Calculated properties

LAK on r2SCAN geometries gives an O atom (bonded to 3 In and 1 Ga; 3.07 Å from the defect) at an O vacancy holding one H (charge +1; as H on metal; the missing O was bonded to 2 In and 1 Zn; nearest metals Zn at 2.1 Å, In at 2.1 Å, In at 2.1 Å, Ga at 3.0 Å and Zn at 3.5 Å) in amorphous InGaZnO$_{4}$ generated with a cooling rate of 3 K/ps (remark: such values missed their lab check; a learned potential made the glass) a ¹⁷O quadrupolar coupling constant C_Q of 2.01 MHz.